First-principles data

At the PBEsol + non-self-consistent spin-orbit coupling on rescaled r2SCAN geometries level, a free-standing 2.2 nm thick (110) film of Os2Al3 (I4/mmm) (10 atomic layers, 300 K, current along [1-1-1]) (remark: not checked against measurements) shows a ballistic conductance per width of 6.73 G₀/nm, a ballistic conductance per cross-sectional area of 0.238 ×10¹⁵ S/m², a ratio to the bulk's ballistic conductance per area of 0.823 and a ratio to the bulk's conductivity (at the same constant relaxation time) of 0.444.